First-principles data

Compound & Space group & Case & observed & Functional & Remark & Computed band gap E$_{g}$ [eV] \\
\hline
Cs$_{2}$Se(010) surface & Fdd2 & film 14.4 angstroms in thickness & - & HISS & - & 2.54 \\
Ni$_{5}$GaSe$_{2}$ & I4/mmm & free-standing 2D crystal, 1 monolayer & - & HSE06 & - & 0.00 \\
hcp Ba & P63/mmc & (10-10) surface, 3.8 Å film & bulk Ba (phase not stated): band gap 0 eV (metallic, no gap) & PBEsol & - & 0.00 \\
CrAsSe & P213 & (001) surface, 12.1 Å film & - & HSE12 & doubtful: the run may have ended in a false, metastable or unconverged electronic or spin state & 1.35 \\
Mn$_{2}$FePdNi$_{2}$(110) surface & P4mm & film 5.8 angstroms in thickness & - & HSE06 & - & 0.00 \\
Mn2ZnO6 & P-31m & (10-11) surface, 11.9 Å film & - & r²SCAN & - & 0.00 \\
Ag$_{3}$Te(10$\bar{1}$1) surface & P6$_{3}$/mmc & film 10.6 angstroms in thickness & - & OFR2 & - & 0.00 \\
Cd6SSe5 & P31m & (10-10) surface, 19.2 Å film & - & r²SCAN & - & 1.56 \\
HfMn$_{2}$P$_{2}$ & - & slab model of the (100) surface, ~8 Å thick, indexed on the ordered crystal's axes, outermost Mn replaced by Re & - & HSE06 & - & 0.00 \\
Hf$_{2}$VC$_{3}$(10$\bar{1}$0) surface & P$\bar{3}$m1 & film 10.9 angstroms in thickness & - & PBEsol+DMFT & - & 0.00 \\
Pt3S2Se2Te2 & C2/m & (001) surface, 17.4 Å film & - & HSE06 & - & 0.00 \\
orthorhombic LaYO$_{3}$(100) surface & Pnma & film 6.0 angstroms in thickness & - & HSE06 & - & 4.20 \\
NpRu2Si2 & I4/mmm & (100) surface, 4.1 Å film & - & LDA & - & 0.00 \\
Sn$_{2}$GeSe$_{3}$(11$\bar{2}$0) surface & P3m1 & film 6.2 angstroms in thickness & - & HSE06 & - & 0.99 \\
MgY$_{2}$F$_{8}$(001) surface & C2/m & film 12.9 angstroms in thickness & - & LDA & - & 6.51 \\
Rb$_{5}$H$_{3}$Cl$_{2}$(100) surface & C2/m & film 6.2 angstroms in thickness & - & HSE03 & - & 2.78 \\
Lu$_{3}$AlN & Pm$\bar{3}$m & - & - & r²SCAN & - & 0.00 \\
YScAg$_{4}$(100) surface & Cmmm & film 5.1 angstroms in thickness & - & r²SCAN & - & 0.00 \\
La4N2SSe2 & C2/m & - & - & r²SCAN & - & 1.18 \\
AuAl8 & I4/mmm & (001) surface, 6.0 Å film & - & HSE03 & - & 0.00 \\
NaTl$_{2}$CrCl$_{6}$ & P$\bar{3}$m1 & - & - & HSE06 & - & 3.98 \\
Sr$_{2}$MnO$_{3}$F & P4/nmm & - & - & HSE06 & not the ground state; doubtful & 1.13 \\
Ca$_{6}$PdAu$_{5}$ & Cmmm & - & - & HSE06 & - & 0.00 \\
LuInSc2Tl4Se8 & C2/m & - & - & PBEsol & - & 0.00 \\